DFT results

* L11 PtCu in R-3m, Ag substituting for Cu, 25% Ag: DFT-PBEsol lattice constant a 2.722 Å, lattice constant c 13.13 Å, mean distance from the doped site to its 12 nearest neighbours 2.708 Å, change in volume per atom 4.285 %
* zirconia (ZrO2), thin (100)-oriented layer, about 7 Å thick: DFT-PBEsol lattice constant a 3.585 Å, lattice constant b 5.178 Å, mean distance to the nearest neighbour 2.012 Å, height between the outermost atoms 5.678 Å
* Ga3 Hf5 in P6_3/mcm: DFT-PBE density of states within about 0.4 eV of the Fermi level 0.716 states/eV per atom
* hexagonal-diamond germanium(10-10) slab, 10.4 Å film, hydrogen-capped: DFT-PBE ionization potential 3.79 eV
* Mo4 Nb3(001) slab in C2/m, 7.1 Å film: DFT (LDA) work function 3.37 eV
* In2Ga3As5 in Cm, neutral As vacancy (site 2 of 5), 40-atom cell: DFT-PBEsol mean outward shift of the defect site's first shell of neighbours -0.247 Å, largest shift of a host atom 0.452 Å
* C54 TiGe2 in Fddd, (100) surface, 5.0 Å film: DFT (r2SCAN) work function 4.02 eV
* S2 Se1 Sn2 Te1 in P3m1, neutral Te-site vacancy, 24-atom cell: PBE+D3 density of states within about 0.4 eV of the Fermi level 0.309 states/eV per atom